Computed values

formula  symmetry  method  shear modulus (VRH average) [GPa]  Young's modulus E in the Hill approximation [GPa]  C11 [GPa]  C12 [GPa]  C13 [GPa]  C33 [GPa]
YSc2In2N5  R3m  PET-OMat-S (machine-learned potential)  94.86  239.9  332.1  106.4  83.93  318.1